Relaxed structures from a DFT study of Ru substituting for Al at the coincidence interface of NiAl(110) with Si-terminated 3C-SiC(111)

They can include metastable forms and reference structures, such as a clean host or a free molecule. Learned potentials proposed many of the starting structures, and made any amorphous part.

A periodic cell (Al59C56Ni60RuSi56), relaxed in r2SCAN with the first 48 atoms held:
232
Lattice="0 8.0993 0 -14.3177 0 0 -0.8607 0.5559 22.5271" pbc="T T T"
Ni -14.124 4.299 0.047
Ni -2.781 4.528 0.047
Al -9.763 6.338 0.011
Al -7.002 6.496 0.005
Ni -11.021 0.296 0.065
Ni -5.818 0.423 0.099
Ni -11.247 4.211 0.06
Ni -5.642 4.622 0.052
Ni -8.423 0.362 0.175
Si -0.983 2.911 19.941
Si -4.018 3.498 19.939
Si -2.995 0.574 19.981
Si -6.059 1.154 20.046
Si -12.248 2.318 19.992
Si -7.07 4.089 19.998
Si -10.185 4.643 19.998
Si -13.252 5.197 19.985
Si -1.98 5.768 19.963
Si -5.034 6.35 19.972
Si -8.126 6.944 19.963
Si -11.228 7.547 19.997
Si -14.271 8.115 19.969
Si -9.154 1.729 20.083
C -5.705 2.917 20.533
C -12.92 6.954 20.512
C -13.958 1.771 20.632
C -2.678 2.324 20.575
C -11.867 4.051 20.627
C -14.94 4.632 20.563
C -3.672 5.217 20.558
C -6.752 5.821 20.614
C -9.829 6.373 20.64
C -1.64 7.537 20.566
C -7.776 0.564 20.729
C -10.888 1.192 20.685
C -8.787 3.513 20.653
C -4.682 8.102 20.661
Ni -14.864 0.825 22.399
Ni -3.714 1.017 22.411
Al -13.605 2.851 22.443
Al -10.721 2.905 22.385
Al -2.242 3.004 22.447
Ni -9.293 4.966 22.406
Al -13.447 6.874 22.447
Al -7.948 3.015 22.503
Al -5.167 3.062 22.468
Al -2.092 6.977 22.46
Al -5.022 7.127 22.519
Al -1.262 0.38 1.848
Al -12.686 0.334 1.917
Al -4.154 0.428 1.946
Ni -14.172 2.374 1.943
Ni -2.759 2.433 1.905
Ni -14.093 6.421 1.861
Ni -11.231 6.399 1.937
Ni -2.68 6.476 1.93
Ni -11.262 2.332 1.983
Ni -8.445 2.388 1.981
Ni -5.619 2.45 1.951
Al -12.693 4.377 1.984
Al -9.819 4.389 1.995
Al -7.016 4.444 2.01
Al -1.272 4.425 1.966
Al -4.157 4.464 2.003
Ni -8.398 6.461 2.037
Ni -5.569 6.506 2.028
Al -9.829 0.353 2.094
Al -7.01 0.404 2.112
Ni -14.151 0.4 3.916
Ni -2.661 0.366 3.908
Ni -11.299 0.398 4.015
Ni -5.503 0.374 4.021
Al -12.732 2.399 4.01
Al -9.829 2.41 4.041
Al -4.093 2.413 4.04
Al -1.278 2.403 3.998
Ni -14.14 4.422 3.978
Ni -11.281 4.407 4.004
Ni -8.4 4.435 4.027
Ni -2.67 4.443 4.005
Ni -5.521 4.455 4.034
Al -9.852 6.442 4.043
Al -12.707 6.455 3.986
Al -4.076 6.466 4.011
Al -1.22 6.464 3.953
Ni -8.396 0.382 4.1
Al -6.951 2.423 4.058
Al -6.966 6.453 4.061
Al -12.731 0.402 6.008
Al -9.839 0.396 6.034
Al -6.911 0.394 6.048
Al -4.04 0.396 6.008
Al -1.226 0.392 5.979
Ni -11.279 2.421 6.035
Al -9.831 4.445 6.05
Al -1.226 4.44 6.002
Al -12.71 4.452 6.027
Ni -14.137 6.475 6.041
Ni -5.49 6.455 6.037
Ni -2.609 6.45 6.038
Ni -14.174 2.424 6.086
Ni -8.366 2.398 6.084
Ni -5.475 2.407 6.126
Al -6.933 4.425 6.075
Al -4.056 4.42 6.064
Ni -11.286 6.485 6.059
Ni -8.391 6.475 6.069
Ni -2.607 2.417 6.199
Ni -11.248 0.449 7.99
Ni -8.351 0.393 8.012
Ni -5.455 0.35 8.024
Ni -2.589 0.375 8.014
Ni -14.162 0.473 8.046
Al -12.707 2.45 8.042
Ni -14.155 4.464 8.002
Al -4.029 6.46 8.025
Al -9.812 2.446 8.066
Al -6.912 2.416 8.146
Ni -8.383 4.449 8.092
Ni -5.428 4.418 8.13
Ni -11.301 4.478 8.073
Ni -2.564 4.499 8.057
Al -6.913 6.446 8.055
Al -12.705 6.518 8.086
Al -9.835 6.481 8.076
Al -4.04 2.396 8.208
Al -1.148 6.466 8.165
Al -1.246 2.534 8.409
Al -4.085 0.325 10.034
Al -12.594 0.388 9.988
Al -9.787 0.395 10.018
Al -6.909 0.354 10.037
Ni -11.302 2.442 10.02
Al -12.77 4.516 9.99
Al -9.832 4.489 10.044
Ni -5.408 6.415 10.017
Ni -2.624 6.484 10.025
Ni -8.338 6.551 10.04
Al -1.238 0.437 10.072
Ni -8.466 2.361 10.131
Al -3.884 4.417 10.087
Al -6.941 4.476 10.057
Ni -13.831 2.357 10.205
Ni -11.241 6.573 10.153
Ni -5.514 2.345 10.296
Ni -14.065 6.657 10.299
Ru -1.097 4.395 10.54
Ni -2.869 2.229 10.85
Si -12.261 2.293 12.288
Si -2.144 5.774 12.324
Si -5.174 6.336 12.328
Si -6.131 1.154 12.439
Si -9.181 1.732 12.376
Si -1.03 2.829 12.369
Si -13.343 5.236 12.413
Si -8.206 6.887 12.361
Si -11.243 7.435 12.392
Si -14.324 7.999 12.397
Si -3.081 0.533 12.486
Si -4.163 3.411 12.487
Si -7.195 4.009 12.49
Si -10.244 4.622 12.467
C -7.838 0.546 13.041
C -10.904 1.122 12.995
C -13.975 1.683 12.986
C -11.971 4.035 13.016
C -0.723 4.616 12.952
C -3.803 5.183 13.027
C -2.738 2.288 13.069
C -5.832 2.865 13.137
C -8.888 3.447 13.109
C -6.836 5.766 13.074
C -9.88 6.345 13.109
C -12.944 6.922 13.099
C -1.721 7.476 13.054
C -4.785 8.065 13.054
Si -7.835 0.558 14.945
Si -10.9 1.137 14.915
Si -13.969 1.707 14.906
Si -11.939 4.034 14.929
Si -0.698 4.607 14.904
Si -3.767 5.19 14.929
Si -1.705 7.487 14.943
Si -4.774 8.073 14.949
Si -2.728 2.289 14.962
Si -5.806 2.869 15.01
Si -8.866 3.45 14.988
Si -6.818 5.771 14.955
Si -9.873 6.351 14.974
Si -12.941 6.92 14.968
C -1.352 1.138 15.543
C -13.643 3.456 15.524
C -2.382 4.041 15.531
C -14.649 6.339 15.548
C -12.598 0.572 15.558
C -4.424 1.714 15.583
C -7.502 2.293 15.617
C -10.572 2.876 15.578
C -5.449 4.622 15.584
C -8.51 5.197 15.598
C -11.575 5.769 15.584
C -3.402 6.925 15.561
C -6.467 7.513 15.579
C -9.533 8.101 15.583
Si -1.342 1.149 17.441
Si -13.619 3.469 17.437
Si -2.359 4.053 17.433
Si -12.59 0.576 17.457
Si -4.408 1.724 17.477
Si -7.477 2.303 17.513
Si -10.547 2.884 17.487
Si -5.426 4.628 17.468
Si -8.491 5.198 17.479
Si -11.563 5.773 17.474
Si -14.63 6.351 17.454
Si -3.379 6.937 17.456
Si -6.446 7.522 17.47
Si -9.52 8.108 17.478
C -0.997 2.894 18.047
C -4.048 3.477 18.049
C -3.036 0.579 18.08
C -6.106 1.147 18.128
C -12.254 2.317 18.093
C -7.123 4.057 18.102
C -10.188 4.627 18.105
C -13.258 5.196 18.07
C -2.007 5.789 18.058
C -5.077 6.377 18.083
C -8.148 6.953 18.09
C -11.21 7.529 18.097
C -14.29 8.111 18.063
C -9.177 1.736 18.158

A periodic cell (Al59C56Ni60RuSi56), relaxed in r2SCAN with the first 48 atoms held:
232
Lattice="0 8.0993 0 -14.3177 0 0 -0.8607 0.5559 22.5271" pbc="T T T"
Ni -14.124 4.299 0.047
Ni -2.781 4.528 0.047
Al -9.763 6.338 0.011
Al -7.002 6.496 0.005
Ni -11.021 0.296 0.065
Ni -5.818 0.423 0.099
Ni -11.247 4.211 0.06
Ni -5.642 4.622 0.052
Ni -8.423 0.362 0.175
Si -0.983 2.911 19.941
Si -4.018 3.498 19.939
Si -2.995 0.574 19.981
Si -6.059 1.154 20.046
Si -12.248 2.318 19.992
Si -7.07 4.089 19.998
Si -10.185 4.643 19.998
Si -13.252 5.197 19.985
Si -1.98 5.768 19.963
Si -5.034 6.35 19.972
Si -8.126 6.944 19.963
Si -11.228 7.547 19.997
Si -14.271 8.115 19.969
Si -9.154 1.729 20.083
C -5.705 2.917 20.533
C -12.92 6.954 20.512
C -13.958 1.771 20.632
C -2.678 2.324 20.575
C -11.867 4.051 20.627
C -14.94 4.632 20.563
C -3.672 5.217 20.558
C -6.752 5.821 20.614
C -9.829 6.373 20.64
C -1.64 7.537 20.566
C -7.776 0.564 20.729
C -10.888 1.192 20.685
C -8.787 3.513 20.653
C -4.682 8.102 20.661
Ni -14.864 0.825 22.399
Ni -3.714 1.017 22.411
Al -13.605 2.851 22.443
Al -10.721 2.905 22.385
Al -2.242 3.004 22.447
Ni -9.293 4.966 22.406
Al -13.447 6.874 22.447
Al -7.948 3.015 22.503
Al -5.167 3.062 22.468
Al -2.092 6.977 22.46
Al -5.022 7.127 22.519
Al -1.282 0.391 1.845
Al -12.698 0.346 1.914
Al -4.185 0.439 1.942
Ni -14.187 2.386 1.94
Ni -2.778 2.438 1.89
Ni -5.649 2.468 1.942
Ni -14.105 6.434 1.861
Ni -11.245 6.411 1.934
Ni -2.698 6.483 1.932
Ni -11.278 2.343 1.982
Ni -8.469 2.401 1.98
Al -12.706 4.392 1.98
Al -9.843 4.401 1.99
Al -1.289 4.438 1.961
Al -7.045 4.457 1.999
Al -4.181 4.477 1.994
Ni -8.427 6.474 2.027
Ni -5.603 6.519 2.021
Al -9.851 0.369 2.093
Al -7.036 0.423 2.112
Ni -14.172 0.436 3.896
Ni -2.713 0.395 3.905
Al -1.246 6.496 3.941
Ni -11.324 0.435 4.028
Ni -5.563 0.385 4.029
Al -12.754 2.429 4
Al -4.166 2.444 4.001
Al -1.33 2.434 3.973
Ni -14.162 4.445 3.971
Ni -11.307 4.437 3.999
Ni -8.457 4.461 4.007
Ni -5.587 4.501 4.007
Ni -2.721 4.486 3.986
Al -12.733 6.485 3.982
Al -9.897 6.475 4.047
Al -4.131 6.499 3.992
Ni -8.46 0.416 4.101
Al -9.862 2.442 4.059
Al -6.995 2.451 4.068
Al -7.036 6.488 4.051
Al -1.285 0.437 5.941
Al -12.787 0.446 6.005
Al -6.994 0.445 6.04
Al -4.115 0.456 6.007
Ni -14.233 2.476 6.028
Al -12.751 4.493 6.022
Al -7.029 4.477 6.031
Al -4.152 4.46 6.016
Al -1.283 4.483 5.968
Ni -14.167 6.501 6.026
Ni -5.572 6.509 6.013
Ni -2.675 6.5 5.985
Al -9.896 0.456 6.071
Ni -8.408 2.448 6.135
Ni -11.334 2.464 6.051
Ni -2.76 2.477 6.081
Al -9.891 4.485 6.056
Ni -11.342 6.539 6.081
Ni -8.488 6.533 6.074
Ni -5.526 2.452 6.151
Ni -2.667 0.322 7.937
Ni -2.681 4.587 7.933
Ni -5.553 0.333 7.972
Ni -14.238 0.531 8.009
Ni -11.36 0.505 8.03
Al -12.815 2.504 8.031
Ni -14.246 4.471 8.014
Ni -5.585 4.599 7.965
Al -7.011 6.531 8.041
Al -4.097 6.51 8.008
Ni -8.393 0.482 8.061
Al -9.892 2.495 8.108
Al -1.502 2.464 8.146
Ni -11.358 4.514 8.088
Ni -8.444 4.49 8.091
Al -1.237 6.526 8.084
Al -12.792 6.555 8.103
Al -9.905 6.55 8.098
Al -6.832 2.488 8.226
Ru -4.131 2.451 8.416
Al -1.32 0.433 10.023
Al -12.799 0.501 10.02
Al -4.127 0.516 9.974
Ni -14.318 2.541 10.037
Ni -11.492 2.491 10.046
Al -4.154 4.403 9.956
Al -1.357 4.482 10.029
Al -12.811 4.552 10.022
Al -7.008 4.61 10.017
Ni -5.438 6.533 10.02
Ni -8.382 6.642 10.045
Al -9.889 0.489 10.053
Al -6.923 0.47 10.063
Ni -8.491 2.42 10.13
Al -9.908 4.561 10.058
Ni -2.676 6.431 10.102
Ni -11.333 6.693 10.134
Ni -14.16 6.618 10.313
Ni -2.688 2.357 10.896
Ni -5.78 2.647 10.869
Si -12.182 2.276 12.325
Si -2.049 5.773 12.346
Si -5.108 6.316 12.311
Si -9.13 1.703 12.391
Si -0.895 2.854 12.355
Si -13.279 5.22 12.437
Si -8.176 6.856 12.357
Si -11.197 7.423 12.404
Si -14.253 7.98 12.414
Si -3.015 0.512 12.452
Si -6.104 1.051 12.508
Si -4.062 3.432 12.503
Si -7.15 3.973 12.485
Si -10.196 4.595 12.488
C -10.84 1.102 13.025
C -13.894 1.667 13.001
C -2.656 2.28 13.021
C -0.662 4.605 13.025
C -3.737 5.181 13.033
C -6.782 5.733 13.048
C -7.806 0.504 13.07
C -5.757 2.823 13.077
C -8.829 3.42 13.113
C -11.909 4.016 13.057
C -9.837 6.321 13.12
C -12.884 6.908 13.128
C -1.656 7.479 13.069
C -4.714 8.033 13.057
Si -10.855 1.122 14.935
Si -13.916 1.698 14.916
Si -2.67 2.29 14.94
Si -0.645 4.603 14.924
Si -3.717 5.181 14.934
Si -6.779 5.75 14.942
Si -7.802 0.532 14.962
Si -5.756 2.85 14.991
Si -8.823 3.434 14.993
Si -11.894 4.02 14.953
Si -9.837 6.335 14.982
Si -12.894 6.911 14.986
Si -1.655 7.485 14.954
Si -4.721 8.053 14.953
C -1.311 1.138 15.542
C -13.597 3.444 15.55
C -2.343 4.033 15.54
C -12.554 0.563 15.577
C -4.375 1.705 15.558
C -7.452 2.277 15.605
C -10.525 2.862 15.594
C -5.411 4.602 15.566
C -8.468 5.182 15.597
C -11.534 5.757 15.602
C -14.606 6.339 15.571
C -3.357 6.914 15.568
C -6.424 7.492 15.573
C -9.495 8.083 15.6
Si -1.318 1.149 17.442
Si -13.593 3.462 17.447
Si -2.337 4.046 17.436
Si -12.565 0.572 17.466
Si -4.381 1.72 17.469
Si -7.447 2.294 17.51
Si -10.519 2.876 17.495
Si -5.404 4.617 17.462
Si -8.467 5.19 17.479
Si -11.539 5.767 17.484
Si -14.605 6.35 17.463
Si -3.353 6.929 17.459
Si -6.42 7.51 17.468
Si -9.497 8.099 17.487
C -4.03 3.47 18.047
C -3.016 0.575 18.077
C -6.081 1.138 18.12
C -12.23 2.312 18.102
C -0.977 2.891 18.052
C -7.101 4.049 18.099
C -10.165 4.621 18.109
C -13.237 5.192 18.078
C -1.987 5.784 18.062
C -5.056 6.366 18.078
C -8.125 6.945 18.091
C -11.19 7.523 18.105
C -14.271 8.111 18.069
C -9.151 1.729 18.159

A periodic cell (Al59C56Ni60RuSi56), relaxed in r2SCAN with the first 48 atoms held:
232
Lattice="0 8.0993 0 -14.3177 0 0 -0.8607 0.5559 22.5271" pbc="T T T"
Ni -14.124 4.299 0.047
Ni -2.781 4.528 0.047
Al -9.763 6.338 0.011
Al -7.002 6.496 0.005
Ni -11.021 0.296 0.065
Ni -5.818 0.423 0.099
Ni -11.247 4.211 0.06
Ni -5.642 4.622 0.052
Ni -8.423 0.362 0.175
Si -0.983 2.911 19.941
Si -4.018 3.498 19.939
Si -2.995 0.574 19.981
Si -6.059 1.154 20.046
Si -12.248 2.318 19.992
Si -7.07 4.089 19.998
Si -10.185 4.643 19.998
Si -13.252 5.197 19.985
Si -1.98 5.768 19.963
Si -5.034 6.35 19.972
Si -8.126 6.944 19.963
Si -11.228 7.547 19.997
Si -14.271 8.115 19.969
Si -9.154 1.729 20.083
C -5.705 2.917 20.533
C -12.92 6.954 20.512
C -13.958 1.771 20.632
C -2.678 2.324 20.575
C -11.867 4.051 20.627
C -14.94 4.632 20.563
C -3.672 5.217 20.558
C -6.752 5.821 20.614
C -9.829 6.373 20.64
C -1.64 7.537 20.566
C -7.776 0.564 20.729
C -10.888 1.192 20.685
C -8.787 3.513 20.653
C -4.682 8.102 20.661
Ni -14.864 0.825 22.399
Ni -3.714 1.017 22.411
Al -13.605 2.851 22.443
Al -10.721 2.905 22.385
Al -2.242 3.004 22.447
Ni -9.293 4.966 22.406
Al -13.447 6.874 22.447
Al -7.948 3.015 22.503
Al -5.167 3.062 22.468
Al -2.092 6.977 22.46
Al -5.022 7.127 22.519
Al -12.714 0.332 1.92
Al -1.298 0.376 1.851
Ni -14.208 2.372 1.941
Ni -2.792 2.424 1.9
Ni -14.123 6.422 1.869
Ni -11.255 6.395 1.937
Ni -2.711 6.47 1.935
Al -4.193 0.422 1.952
Ni -11.288 2.328 1.982
Ni -8.471 2.385 1.984
Ni -5.652 2.449 1.952
Al -12.722 4.376 1.984
Al -9.847 4.386 1.994
Al -7.049 4.442 2.003
Al -1.304 4.423 1.963
Al -4.194 4.462 1.998
Ni -8.427 6.458 2.035
Ni -5.61 6.505 2.021
Al -9.856 0.35 2.1
Al -7.042 0.402 2.117
Ni -14.219 0.397 3.915
Ni -2.736 0.362 3.921
Ni -11.354 0.393 4.024
Ni -5.583 0.359 4.039
Al -12.783 2.391 3.987
Al -9.883 2.401 4.046
Al -4.184 2.401 4.037
Al -1.363 2.392 3.988
Ni -14.214 4.408 3.981
Ni -11.332 4.4 3.993
Ni -8.455 4.422 4.016
Ni -2.75 4.437 3.992
Ni -5.598 4.45 4.022
Al -12.769 6.448 3.982
Al -9.911 6.437 4.043
Al -4.156 6.462 4.003
Al -1.293 6.459 3.964
Ni -8.455 0.376 4.12
Al -7.007 2.411 4.083
Al -7.03 6.447 4.073
Al -12.837 0.384 6.006
Al -4.15 0.372 6.021
Al -1.357 0.384 6.002
Ni -14.256 2.413 6.008
Ni -11.375 2.404 6.032
Al -12.792 4.443 6.005
Al -9.926 4.436 6.033
Al -4.184 4.413 6.033
Al -1.34 4.417 6.003
Ni -14.232 6.444 6.032
Ni -2.738 6.433 6.025
Al -9.933 0.389 6.059
Al -6.992 0.386 6.082
Ni -8.464 2.382 6.104
Al -7.039 4.41 6.071
Ni -5.574 6.435 6.066
Ni -11.384 6.482 6.062
Ni -8.498 6.475 6.071
Ni -5.548 2.391 6.22
Ni -2.8 2.406 6.162
Ni -14.298 0.443 8.045
Ni -11.408 0.448 8.018
Ni -8.448 0.402 8.047
Al -12.851 2.439 8.016
Ni -14.255 4.433 8.002
Ni -2.776 4.415 8.022
Al -7.047 6.437 8.038
Ni -5.542 0.276 8.051
Ni -2.803 0.311 8.082
Al -9.953 2.429 8.077
Al -1.401 2.412 8.127
Ni -8.541 4.437 8.064
Ni -5.557 4.4 8.09
Ni -11.402 4.455 8.056
Al -4.13 6.432 8.093
Al -12.831 6.506 8.091
Al -9.963 6.495 8.082
Al -1.303 6.462 8.079
Al -7.02 2.419 8.182
Al -4.213 2.26 8.494
Al -9.954 0.426 10.04
Al -6.988 0.399 10.04
Al -12.836 0.461 10.016
Ni -11.524 2.449 10.031
Al -12.826 4.52 10.012
Al -9.979 4.507 10.045
Al -1.318 4.482 10.032
Al -7.158 4.557 9.996
Ni -5.537 6.365 9.996
Ni -8.457 6.59 10.032
Al -1.441 0.417 10.065
Ni -8.593 2.347 10.114
Ni -14.292 2.509 10.061
Al -4.14 4.44 10.075
Ni -2.65 6.405 10.107
Ni -11.388 6.638 10.141
Ni -14.188 6.602 10.296
Ru -4.415 0.386 10.604
Ni -2.603 2.494 10.677
Ni -5.913 2.678 10.666
Si -12.167 2.29 12.319
Si -2.015 5.801 12.347
Si -5.066 6.311 12.304
Si -8.146 6.863 12.331
Si -2.935 0.578 12.44
Si -9.11 1.72 12.366
Si -0.906 2.867 12.36
Si -13.253 5.23 12.434
Si -11.173 7.43 12.399
Si -14.224 7.999 12.414
Si -6.052 1.132 12.458
Si -4.014 3.428 12.46
Si -7.104 3.968 12.476
Si -10.167 4.607 12.483
C -7.757 0.527 13.014
C -10.818 1.114 13.012
C -13.876 1.688 12.998
C -0.639 4.622 13.024
C -3.699 5.193 13.029
C -6.75 5.744 13.021
C -4.68 8.053 12.961
C -2.622 2.305 13.067
C -5.709 2.856 13.105
C -8.797 3.431 13.104
C -11.883 4.028 13.054
C -9.806 6.335 13.108
C -12.86 6.92 13.123
C -1.621 7.505 13.07
Si -7.771 0.552 14.929
Si -10.834 1.134 14.924
Si -13.897 1.713 14.915
Si -11.874 4.031 14.95
Si -0.626 4.617 14.924
Si -3.695 5.195 14.927
Si -6.751 5.762 14.926
Si -4.692 8.082 14.92
Si -2.645 2.309 14.959
Si -5.733 2.871 14.995
Si -8.801 3.444 14.984
Si -9.812 6.347 14.972
Si -12.874 6.924 14.983
Si -1.629 7.506 14.953
C -13.578 3.457 15.549
C -3.341 6.937 15.545
C -6.393 7.51 15.538
C -12.533 0.575 15.572
C -1.288 1.152 15.554
C -4.356 1.716 15.556
C -7.432 2.288 15.599
C -10.505 2.873 15.588
C -2.324 4.053 15.55
C -5.389 4.622 15.568
C -8.444 5.195 15.586
C -11.512 5.769 15.596
C -14.587 6.353 15.57
C -9.466 8.097 15.58
Si -1.304 1.156 17.446
Si -13.581 3.47 17.447
Si -2.326 4.057 17.439
Si -12.552 0.58 17.464
Si -4.371 1.723 17.468
Si -7.437 2.3 17.505
Si -10.507 2.883 17.492
Si -5.392 4.627 17.46
Si -8.452 5.197 17.472
Si -11.525 5.774 17.48
Si -14.592 6.359 17.462
Si -3.345 6.942 17.451
Si -6.404 7.52 17.454
Si -9.481 8.107 17.476
C -4.021 3.475 18.045
C -3.006 0.582 18.077
C -6.073 1.144 18.116
C -12.219 2.318 18.101
C -0.967 2.899 18.054
C -7.091 4.055 18.096
C -10.153 4.627 18.105
C -13.226 5.199 18.077
C -1.979 5.795 18.059
C -5.046 6.376 18.074
C -8.111 6.953 18.082
C -11.176 7.53 18.1
C -14.258 8.117 18.071
C -9.141 1.735 18.156

A periodic cell (Al59C56Ni60RuSi56), relaxed in r2SCAN with the first 48 atoms held:
232
Lattice="0 8.0993 0 -14.3177 0 0 -0.8607 0.5559 22.5271" pbc="T T T"
Ni -14.124 4.299 0.047
Ni -2.781 4.528 0.047
Al -9.763 6.338 0.011
Al -7.002 6.496 0.005
Ni -11.021 0.296 0.065
Ni -5.818 0.423 0.099
Ni -11.247 4.211 0.06
Ni -5.642 4.622 0.052
Ni -8.423 0.362 0.175
Si -0.983 2.911 19.941
Si -4.018 3.498 19.939
Si -2.995 0.574 19.981
Si -6.059 1.154 20.046
Si -12.248 2.318 19.992
Si -7.07 4.089 19.998
Si -10.185 4.643 19.998
Si -13.252 5.197 19.985
Si -1.98 5.768 19.963
Si -5.034 6.35 19.972
Si -8.126 6.944 19.963
Si -11.228 7.547 19.997
Si -14.271 8.115 19.969
Si -9.154 1.729 20.083
C -5.705 2.917 20.533
C -12.92 6.954 20.512
C -13.958 1.771 20.632
C -2.678 2.324 20.575
C -11.867 4.051 20.627
C -14.94 4.632 20.563
C -3.672 5.217 20.558
C -6.752 5.821 20.614
C -9.829 6.373 20.64
C -1.64 7.537 20.566
C -7.776 0.564 20.729
C -10.888 1.192 20.685
C -8.787 3.513 20.653
C -4.682 8.102 20.661
Ni -14.864 0.825 22.399
Ni -3.714 1.017 22.411
Al -13.605 2.851 22.443
Al -10.721 2.905 22.385
Al -2.242 3.004 22.447
Ni -9.293 4.966 22.406
Al -13.447 6.874 22.447
Al -7.948 3.015 22.503
Al -5.167 3.062 22.468
Al -2.092 6.977 22.46
Al -5.022 7.127 22.519
Al -12.705 0.292 1.914
Al -1.29 0.341 1.854
Ni -14.195 2.331 1.936
Ni -5.644 2.41 1.948
Ni -2.782 2.393 1.898
Ni -14.115 6.384 1.868
Ni -11.253 6.353 1.934
Ni -2.704 6.434 1.942
Al -4.179 0.384 1.957
Ni -11.282 2.29 1.979
Ni -8.468 2.337 1.987
Al -12.716 4.331 1.983
Al -9.844 4.342 1.99
Al -7.045 4.399 1.996
Al -4.18 4.42 1.995
Al -1.291 4.382 1.962
Ni -8.422 6.414 2.03
Ni -5.593 6.467 2.035
Al -9.853 0.298 2.098
Al -7.034 0.35 2.119
Ni -14.187 0.294 3.909
Ni -2.713 0.263 3.934
Ni -11.35 0.291 4.023
Al -12.777 2.291 3.999
Al -9.886 2.299 4.044
Al -4.151 2.304 4.022
Al -1.32 2.291 3.983
Ni -14.187 4.321 3.982
Ni -11.324 4.299 3.994
Ni -8.454 4.318 4.01
Ni -5.587 4.345 3.998
Ni -2.713 4.338 3.992
Al -12.749 6.349 3.988
Al -9.901 6.336 4.043
Al -4.131 6.358 4.015
Al -1.265 6.364 3.96
Ni -8.457 0.274 4.115
Ni -5.561 0.259 4.054
Al -7.007 2.311 4.054
Al -7.028 6.346 4.062
Al -12.818 0.225 6.036
Al -4.099 0.222 6.034
Al -1.286 0.22 5.99
Ni -11.366 2.248 6.036
Al -12.765 4.275 6.016
Al -9.899 4.284 6.04
Al -7.029 4.269 6.045
Al -4.161 4.255 6.019
Al -1.297 4.264 6.004
Ni -14.195 6.272 6.033
Ni -5.577 6.297 6.039
Ni -2.685 6.271 6.025
Al -9.94 0.229 6.061
Al -6.995 0.227 6.071
Ni -8.456 2.228 6.079
Ni -5.559 2.217 6.098
Ni -2.699 2.247 6.131
Ni -14.236 2.257 6.068
Ni -11.357 6.309 6.068
Ni -8.477 6.327 6.082
Ni -8.468 0.214 8.027
Ni -14.224 4.199 8.023
Ni -11.352 4.231 8.045
Ni -2.708 4.233 8.005
Al -4.128 6.231 8.018
Ni -2.661 8.197 8.041
Ni -5.512 8.257 8.049
Ni -11.404 0.238 8.066
Al -12.835 2.211 8.057
Al -9.937 2.227 8.059
Al -7.01 2.208 8.114
Ni -8.478 4.235 8.09
Ni -5.599 4.227 8.057
Al -12.764 6.265 8.087
Al -9.927 6.287 8.105
Al -7.023 6.268 8.069
Al -1.249 6.254 8.112
Ni -14.282 8.273 8.126
Al -4.126 2.192 8.162
Al -1.372 2.127 8.267
Ni -11.477 2.218 10.044
Al -12.747 4.213 10.024
Al -4.204 4.241 10.001
Al -1.309 4.193 10.029
Al -9.918 4.257 10.045
Ni -2.661 6.079 10.025
Ni -5.498 6.282 10.015
Al -4.052 8.233 10.043
Al -9.917 8.307 10.043
Al -7.013 8.259 10.05
Ni -8.574 2.145 10.059
Al -7.044 4.254 10.052
Ni -14.066 6.128 10.149
Ni -8.429 6.363 10.093
Al -12.877 8.288 10.059
Ni -5.605 2.064 10.185
Ni -14.261 2.272 10.221
Ni -11.328 6.404 10.209
Ru -1.417 8.128 10.642
Ni -2.913 2.331 10.698
Si -12.187 2.33 12.334
Si -2.04 5.791 12.31
Si -5.117 6.351 12.315
Si -6.075 1.193 12.394
Si -9.124 1.761 12.352
Si -0.937 2.864 12.379
Si -13.284 5.276 12.381
Si -8.147 6.906 12.385
Si -11.183 7.468 12.41
Si -3.013 0.617 12.46
Si -4.07 3.449 12.476
Si -7.13 4.062 12.492
Si -10.192 4.665 12.476
Si -14.215 8.15 12.465
C -7.778 0.579 13.026
C -10.833 1.154 13.01
C -11.911 4.082 13.04
C -0.661 4.646 12.999
C -3.724 5.222 13.012
C -1.641 7.526 12.959
C -4.716 8.102 13.008
C -13.877 1.768 13.081
C -2.657 2.337 13.075
C -5.757 2.903 13.111
C -8.83 3.481 13.097
C -6.774 5.804 13.092
C -9.825 6.378 13.123
C -12.895 6.975 13.087
Si -7.785 0.587 14.935
Si -10.846 1.167 14.928
Si -11.894 4.067 14.942
Si -0.645 4.644 14.911
Si -3.708 5.22 14.917
Si -1.642 7.541 14.921
Si -4.723 8.106 14.921
Si -13.904 1.763 14.96
Si -2.68 2.333 14.968
Si -5.756 2.9 14.988
Si -8.821 3.479 14.979
Si -6.768 5.802 14.96
Si -9.826 6.38 14.986
Si -12.892 6.961 14.967
C -1.305 1.176 15.542
C -2.337 4.077 15.546
C -14.607 6.386 15.541
C -3.343 6.964 15.527
C -12.546 0.603 15.578
C -4.379 1.742 15.571
C -7.454 2.321 15.604
C -10.526 2.906 15.585
C -13.593 3.503 15.564
C -5.398 4.65 15.575
C -8.465 5.223 15.6
C -11.534 5.803 15.588
C -6.415 7.544 15.57
C -9.482 8.128 15.587
Si -1.317 1.168 17.445
Si -2.335 4.072 17.436
Si -3.347 6.958 17.443
Si -12.559 0.594 17.468
Si -4.384 1.741 17.47
Si -7.448 2.32 17.506
Si -10.519 2.901 17.49
Si -13.591 3.494 17.453
Si -5.396 4.644 17.461
Si -8.464 5.213 17.479
Si -11.538 5.794 17.478
Si -14.605 6.378 17.452
Si -6.415 7.541 17.464
Si -9.489 8.126 17.48
C -4.026 3.49 18.049
C -3.014 0.595 18.077
C -6.083 1.162 18.125
C -12.229 2.334 18.101
C -0.975 2.911 18.051
C -7.098 4.071 18.099
C -10.166 4.643 18.106
C -13.237 5.22 18.075
C -1.984 5.808 18.055
C -5.048 6.392 18.073
C -8.121 6.968 18.089
C -11.184 7.545 18.103
C -14.267 8.13 18.067
C -9.151 1.752 18.158
